{"compound": "RbScGeBr3Cl3", "space_group": "P1", "method": "LDA", "average high-frequency dielectric constant": 3.549, "static refractive index n(0) averaged over directions": 1.884}
{"compound": "tetragonal MgZn4SSe4", "space_group": "I-4m2, tetragonal", "method": "r2SCAN+rVV10", "formation energy [eV atom⁻¹]": -0.98}